Relaxed structures from a DFT study of the reaction Ni(Me-amd)2* → Ni(Me-amd)* + Me-amd* on Ni/Si-terminated NiSi(111) precovered with 1.3 Me-amd per nm²

They can include metastable forms and reference structures, such as a clean host or a free molecule. Learned potentials proposed many of the starting structures, and made any amorphous part.

A slab (C8H18N4Ni56Si64), relaxed in rev-vdW-DF2 with the first 68 atoms held:
150
Lattice="12.7812 0 0 -2.3901 12.0786 0 0 0 27.5" pbc="T T F"
Si 12.391 1.375 6
Si 5.402 4.395 6
Si 11.195 7.415 6
Si 4.207 10.434 6
Ni 7.761 0.351 6.214
Ni 0.773 3.371 6.214
Ni 6.566 6.391 6.214
Ni -0.422 9.41 6.214
Si 2.795 2.331 6.349
Si 8.588 5.351 6.349
Si 1.6 8.37 6.349
Si 7.393 11.39 6.349
Si 8.068 2.721 6.425
Si 1.08 5.741 6.425
Si 6.873 8.76 6.425
Si -0.115 11.78 6.425
Ni 10.09 1.681 6.56
Ni 3.102 4.701 6.56
Ni 8.895 7.721 6.56
Ni 1.907 10.74 6.56
Si 5.46 0.657 6.774
Si 11.253 3.677 6.774
Si 4.265 6.697 6.774
Si 10.058 9.716 6.774
Ni 4.741 2.824 7.511
Ni 10.534 5.844 7.511
Ni 3.546 8.863 7.511
Ni 9.339 11.883 7.511
Ni 1.213 1.257 7.78
Ni 7.007 4.277 7.78
Ni 0.018 7.296 7.78
Ni 5.811 10.316 7.78
Si 7.483 0.404 8.517
Si 0.494 3.424 8.517
Si 6.288 6.443 8.517
Si -0.701 9.463 8.517
Ni 8.646 2.4 8.731
Ni 1.658 5.42 8.731
Ni 7.451 8.439 8.731
Ni 0.463 11.459 8.731
Si 10.668 1.36 8.866
Si 3.16 1.75 8.942
Si 3.68 4.379 8.866
Si 8.953 4.77 8.942
Si 9.473 7.399 8.866
Si 1.965 7.789 8.942
Si 2.485 10.419 8.866
Si 7.758 10.809 8.942
Ni 5.182 0.71 9.077
Ni 10.975 3.73 9.077
Ni 3.987 6.749 9.077
Ni 9.78 9.769 9.077
Si 6.345 2.706 9.291
Si -0.643 5.725 9.291
Si 5.15 8.745 9.291
Si -1.838 11.765 9.291
Ni -0.167 1.853 10.028
Ni 5.627 4.873 10.028
Ni -1.362 7.892 10.028
Ni 4.432 10.912 10.028
Ni 9.087 0.286 10.296
Ni 2.099 3.305 10.296
Ni 7.892 6.325 10.296
Ni 0.903 9.345 10.296
Si 8.368 2.453 11.033
Si 1.38 5.472 11.033
Si 7.173 8.492 11.033
Si 0.185 11.512 11.033
Ni 2.543 7.467 11.203
Ni 8.328 10.484 11.208
Ni 3.7 1.444 11.271
Ni 9.523 4.479 11.298
Si 5.728 0.369 11.418
Si 11.547 3.394 11.398
Si 4.038 3.816 11.448
Si 4.598 6.443 11.403
Si 9.849 6.833 11.389
Si 10.358 9.442 11.404
Si 11.018 0.768 11.474
Si 2.825 9.845 11.509
Ni -2.144 11.78 11.525
Ni 6.047 2.741 11.574
Ni -0.902 5.758 11.581
Ni 4.866 8.805 11.585
Si 7.218 4.744 11.787
Si 0.249 7.787 11.791
Si 6.042 10.795 11.798
Si 1.405 1.727 11.886
Ni 7.682 0.893 12.551
Ni 0.706 3.935 12.603
Ni 6.527 6.963 12.617
Ni -0.584 9.97 12.723
Ni 9.911 2.305 12.839
Ni 2.977 5.411 12.799
Ni 8.762 8.381 12.77
Ni 1.734 11.426 12.88
Ni 10.337 6.379 13.556
Si 2.219 7.45 13.569
Si 8.037 10.43 13.593
Ni 11.514 0.469 13.702
Si 3.449 1.454 13.66
Ni 4.562 3.534 13.678
Si 9.15 4.352 13.679
Ni 3.318 9.558 13.736
Si -1.593 11.672 13.796
Si 6.498 2.406 13.934
Si 11.836 2.874 13.919
Ni 6.874 4.697 13.996
Si -0.482 5.398 13.977
Si 4.925 5.892 13.961
Ni -0.148 7.657 13.972
Si 5.253 8.431 13.961
Ni 5.659 10.693 13.991
Si 3.713 11.927 14.019
Si 10.553 8.615 14.115
Ni 1.115 1.841 14.197
Si 2.378 3.757 14.248
Si 8.214 6.692 14.235
Si 9.288 0.512 14.289
Si 1.119 9.569 14.296
H 3.118 5.96 15.87
N 10.037 8.83 15.896
N 2.11 4.133 16.003
N 8.167 7.356 15.958
H 12.33 0.587 16.25
N 0.879 2.189 16.157
H -0.884 9.75 16.168
H 6.73 5.878 16.307
C 8.956 8.308 16.501
C 2.644 5.335 16.638
C 1.375 3.259 16.741
C -1.831 9.643 16.714
C 7.101 6.789 16.801
C 0.015 1.306 16.936
H 6.248 7.482 16.901
H 10.546 10.648 16.899
H 1.844 5.935 17.1
H 11.98 1.854 17.436
H 3.409 5.095 17.395
H 0.589 0.745 17.695
H -1.606 9.15 17.672
H 7.478 6.51 17.795
C 8.592 8.813 17.875
H 7.503 8.858 17.989
H 8.988 9.818 18.045
C 1.151 3.577 18.194
H 0.434 4.409 18.291
H 0.757 2.72 18.746
H 2.086 3.897 18.671
H 8.985 8.153 18.667
